Computed values

With HSE, we obtain for L12 ZrRh3 [Pm-3m] a density of electronic states g(E) within roughly 0.4 eV on either side of the Fermi level of 0.593 states/eV per atom.